[vdW-DF-C09] NbCoAl (Amm2), neutral antisite Co on the Nb sublattice (CoNb) (next to 5 Al, 7 Co and 4 Nb), 36-atom supercell, referenced to the pure elements (remark: doubtful: it includes the strain energy of another functional's geometry): defect formation enthalpy ΔH_f = 1.00 eV
[GGA-PBEsol] ScGa2AlN4 (Cmmm), neutral Al monovacancy (VAl), 32-atom supercell, referenced to the pure elements: defect formation enthalpy ΔH_f = 8.28 eV
[SevenNet-0 (machine-learned potential)] MnAu5Al (P4/mmm), neutral antisite Au on the Mn sublattice (AuMn), 28-atom supercell, referenced to the pure elements: defect formation enthalpy ΔH_f = 0.44 eV
[HSE] Mg3In2SnO8 (Cm), neutral Mg-on-In antisite (site 1 of 2), 28-atom cell, from the pure elements (remark: doubtful: it includes the strain energy of another functional's geometry): defect formation enthalpy ΔH_f = 0.66 eV
[GGA-PBEsol] Ga4Al3As7 (R3), neutral As monovacancy (VAs) (next to 1 Al and 3 Ga), 42-atom supercell, referenced to the pure elements (remark: doubtful): defect formation enthalpy ΔH_f = 3.36 eV
[r²SCAN] Ba2Ca4Bi3F2 (I4/mmm), neutral Bi monovacancy (VBi) (9-fold site), 33-atom supercell, referenced to the pure elements: defect formation enthalpy ΔH_f = 4.18 eV
[GGA-PBEsol] Sc2ZrAlC (P4/mmm), neutral Zr vacancy, 30-atom cell, from the pure elements: defect formation enthalpy ΔH_f = 3.73 eV
[PET-OMat-S (machine-learned potential)] V2MoMn (P4/mmm), neutral V-on-Mn antisite, 32-atom cell, from the pure elements: defect formation enthalpy ΔH_f = 0.33 eV
[r²SCAN] Zr4InC2Se (P-6m2), neutral In-on-Se antisite, 32-atom cell, from the pure elements: defect formation enthalpy ΔH_f = 4.06 eV
[optB88-vdW] Pd5InGe (P4/mmm), neutral antisite Pd on the In sublattice (PdIn), 28-atom supercell, referenced to the pure elements (remark: doubtful: it includes the strain energy of another functional's geometry): defect formation enthalpy ΔH_f = 1.65 eV
[HSE] Ga4PAs2Sb (Pm), neutral Ga monovacancy (VGa) (next to 3 As and 1 Sb), 32-atom supercell, referenced to the pure elements (remark: doubtful: it includes the strain energy of another functional's geometry): defect formation enthalpy ΔH_f = 3.06 eV
[r²SCAN] Sn2Ge3 (C2/m), neutral Li interstitial (Li_{i}), 30-atom host supercell, Ge-rich regime: defect formation enthalpy ΔH_f = 0.06 eV
[PET-OMAD-S (machine-learned potential)] Ga8NAs7 (R3), neutral antisite N on the As sublattice (NAs) (site 2 of 3), 32-atom supercell, referenced to the pure elements: defect formation enthalpy ΔH_f = 0.04 eV
[r²SCAN] MgYPt6 (P4/mmm), neutral antisite Pt on the Mg sublattice (PtMg), 32-atom supercell, referenced to the pure elements: defect formation enthalpy ΔH_f = 2.83 eV
[PBEsol+D3(BJ)] H2HgNCl (Pmma), neutral H interstitial, 40-atom cell, from the pure elements (remark: doubtful: it includes the strain energy of another functional's geometry): defect formation enthalpy ΔH_f = 0.56 eV
[r²SCAN+rVV10] Sc3Co2Zn3 (P-62m), neutral Zn monovacancy (VZn), 24-atom supercell, referenced to the pure elements: defect formation enthalpy ΔH_f = 1.34 eV
[GGA-PBEsol] Cu2HgSiSe2Te2 (Fmm2), neutral Hg-on-Si antisite, 32-atom cell, from the pure elements: defect formation enthalpy ΔH_f = 0.80 eV
[PET-OMat-S (machine-learned potential)] CaZn (Cmcm), neutral He interstitial, 24-atom cell, Zn-rich: defect formation enthalpy ΔH_f = 0.00 eV
[BEEF-vdW] NaBe4As3 (P4/mmm), neutral Be monovacancy (VBe), 64-atom supercell, referenced to the pure elements (remark: doubtful: it includes the strain energy of another functional's geometry): defect formation enthalpy ΔH_f = 0.56 eV
[r²SCAN] CaSnAs2O8 (C2/m), neutral Ca monovacancy (VCa), 48-atom supercell, referenced to the pure elements: defect formation enthalpy ΔH_f = 11.43 eV
[r²SCAN] Ba2YAg3Bi4 (P-4m2), neutral Bi monovacancy (VBi) (site 1 of 3), 30-atom supercell, referenced to the pure elements: defect formation enthalpy ΔH_f = 0.73 eV
[r²SCAN] Pd6InSb (P4/mmm), neutral Pd monovacancy (VPd) (site 2 of 2), 32-atom supercell, referenced to the pure elements: defect formation enthalpy ΔH_f = 1.14 eV
[PET-MAD-S 1.6+D3(BJ) (machine-learned potential)] CdZn2S2Te (P3m1), neutral Zn monovacancy (VZn) (next to 3 S and 1 Te), 24-atom supercell, referenced to the pure elements: defect formation enthalpy ΔH_f = 2.96 eV
[GGA-PBEsol] TiMnPd14 (P4/mmm), neutral C interstitial, 32-atom cell, from the pure elements: defect formation enthalpy ΔH_f = 0.67 eV